We ran PBEsol on the neutral point defect Al_Zr in Zr₂NiAl₈ (space group P4/mmm) (supercell size: 33 atoms, reference: pure elements) and found that its ΔEf is 2.19 eV.

We ran r2SCAN on the neutral point defect V_O in thallium(I) orthoborate (space group P6₃/m) (supercell size: 28 atoms, reference: pure elements) and found that its ΔEf is 4.99 eV.

When the neutral point defect Vac_N (next to 6 V) in HfVGaN (space group P3̄m1) (supercell size: 32 atoms, reference: pure elements) is calculated with PET-OMat-S (machine-learned potential), the ΔEf is 3.25 eV.

We ran rVV10 on the neutral point defect V_Se (site 1 of 5) in TaW₃S₃Se₅ (space group Cm) (supercell size: 24 atoms, reference: pure elements) and found that its ΔEf is 3.03 eV.

When a neutral S interstitial in InGaS2 (space group I4/mcm) (32-atom cell, from the pure elements) is calculated with PBEsol, the ΔEf is 1.66 eV.

We ran r2SCAN on a neutral Ru vacancy in Zr2RuGa3 (space group P63/mmc) (36-atom cell, from the pure elements) and found that its ΔEf is 2.51 eV.

We ran PBEsol on the neutral point defect Sn_Rh in BaRhIrSn₂ (space group P4/nmm) (supercell size: 30 atoms, reference: pure elements) and found that its ΔEf is 0.82 eV.

We ran PET-MAD-S 1.6 (machine-learned potential) on the neutral point defect Hᵢ in Si₉C (space group I4̄) (silicon-rich, 30 atoms/cell) and found that its ΔEf is 1.26 eV.

We ran r2SCAN on the neutral point defect V_N (3-fold site) in SrHf₃N₄ (space group P6₃/mmc) (supercell size: 48 atoms, reference: pure elements) and found that its ΔEf is 4.28 eV.

We ran MACE-MPA-0 (machine-learned potential) on the neutral point defect V_Pt in Ti₂IrPtCu₂Al₂ (space group P4̄m2) (supercell size: 32 atoms, reference: pure elements) (remark: doubtful: it relaxed to a cell whose proportions differ from the given one's by over 8%) and found that its ΔEf is 3.18 eV.

We ran r²SCAN+SOC on the neutral point defect Zr_Ga in ZrRuCoGa (space group F4̄3m) (supercell size: 32 atoms, reference: pure elements) and found that its ΔEf is 0.87 eV.

We ran r2SCAN on the neutral point defect Se_In in InSnSe₃ (space group P1̄) (supercell size: 30 atoms, reference: pure elements) and found that its ΔEf is 2.30 eV.

When the neutral point defect V_Sr in Sr₂ZrTiO₆ (space group C2/m) (supercell size: 30 atoms, reference: pure elements) is calculated with HSE06 (remark: doubtful: it includes the strain energy of another functional's geometry), the ΔEf is 10.20 eV.

We ran PBEsol on the neutral point defect V_I (next to 1 I and 3 Sr) in SrI₄ (space group P1̄) (iodine-rich, 30 atoms/cell) and found that its ΔEf is 1.94 eV.

We ran vdW-DF2 on the neutral point defect V_Mg in MgCd₂ZnO₄ (space group P1) (supercell size: 32 atoms, reference: pure elements) (remark: doubtful: it includes the strain energy of another functional's geometry) and found that its ΔEf is 8.84 eV.

We ran HSE06 on a neutral As vacancy (6-fold site) in K7TaAs4 (space group Pmn21) (24-atom cell, from the pure elements) and found that its ΔEf is 3.43 eV.

We ran HSE06 on a neutral N vacancy (site 2 of 2) in Zr5C2N3 (space group I4/mmm) (50-atom cell, from the pure elements) (remark: doubtful: it includes the strain energy of another functional's geometry) and found that its ΔEf is 3.21 eV.

We ran PBEsol on the neutral point defect V_Si in YSc₂RhAl₃Si₂ (space group Amm2) (supercell size: 36 atoms, reference: pure elements) and found that its ΔEf is 2.62 eV.

We ran rVV10 on a neutral Se vacancy (site 2 of 5) in Ga6Se5S (space group P3m1) (36-atom cell, from the pure elements) and found that its ΔEf is 2.60 eV.

When the neutral point defect V_Co in Sc₄RuCo (space group I422) (supercell size: 24 atoms, reference: pure elements) is calculated with HSE06 (remark: doubtful: it includes the strain energy of another functional's geometry), the ΔEf is 0.87 eV.

We ran r2SCAN on the neutral point defect Agᵢ in AIS (space group R3m) (supercell size: 28 atoms, reference: pure elements) and found that its ΔEf is 0.58 eV.

When the neutral point defect In_Sb in Pd₆InSb (space group P4/mmm) (supercell size: 32 atoms, reference: pure elements) is calculated with rev-vdW-DF2 (remark: doubtful: it includes the strain energy of another functional's geometry), the ΔEf is -0.36 eV.

When the neutral point defect V_Te (site 1 of 2) in Cd₂Hg₂SeTe₃ (space group Pmm2) (supercell size: 32 atoms, reference: pure elements) is calculated with PBEsol, the ΔEf is 1.76 eV.

We ran PBEsol on the neutral point defect V_S (next to 3 Cd and 1 Zn) in Cd₃Zn₂S₂Te₃ (space group Cm) (supercell size: 30 atoms, reference: pure elements) and found that its ΔEf is 3.02 eV.